When Cl_S in galena (lead monosulfide) is calculated with DD-RSH-CAM, the nearest-neighbour Cl–Pb distance, charge state +1 is 3.12 angstrom and the Cl dopant offset from the lattice site at q = +1 is 0.00 angstrom.
We ran HSE06 hybrid DFT on Cl on Se's site in rock-salt PbSe (space group Fm-3m) and found that its nearest-neighbour Cl–Pb distance, charge state +1 is 3.19 angstrom and its Cl dopant offset from the lattice site at q = +1 is 0.01 angstrom.